formula, space group, case, method, result
GaMoB, No. 65, -, r2SCAN, E_f -0.29 eV/atom
ScRuB4, Cmmm, -, PBE, incompressibility 236 GPa
BaYBO6C, No. 11, -, PBE, V/N 13.5 Å^3/atom
Rb3Mo7S14F3, R3, no spin, r²SCAN+rVV10, theoretical E_g (direct) 1.82 eV